Computed values

r2SCAN+rVV10 predicts that monoclinic P21/c HfO2 (epitaxially strained to the (101) plane of the polar phase at +2% biaxial strain, in its own lowest-energy orientation) has a mean Z* of Hf of 5.17 e and a mean Z* of O of -2.58 e.